Computed values

gaseous Nb(SH)3 (name: tris(sulfanyl)niobium) was studied in CCSD(T)//ωB97X-D3(BJ) (remark: not checked against measurements; the neutral has a lower form; this method's vertical and adiabatic electronic energies are in an impossible order, so at least one is poor), where its adiabatic electron affinity (the anion is rearranged) equals 3.32 eV.
Within B2GP-PLYP-D3(BJ)//ωB97X-D3(BJ), gaseous SnF4(C2H4) (name: (ethylene)tetrafluorotin) (remark: not checked against measurements) is found to have an adiabatic electron affinity (the anion is in loosely held pieces) of 2.23 eV and an anion vertical detachment energy (the anion is in loosely held pieces) of 3.90 eV.
gaseous AlMe2(NC4H8) (name: dimethyl(pyrrolidino)aluminium) was studied in r²SCAN-D4//ωB97X-D3(BJ) (remark: not checked against measurements; the ion is at best metastable), where its adiabatic electron affinity equals -0.03 eV and its anion vertical detachment energy equals 0.61 eV.
Within PBE0-D3(BJ)//ωB97X-D3(BJ), gaseous AsMe2(OtBu) (name: (tert-butoxy)dimethylarsine) (remark: not checked against measurements; the ion is at best metastable) is found to have an adiabatic electron affinity of -0.56 eV and an anion vertical detachment energy of 1.15 eV.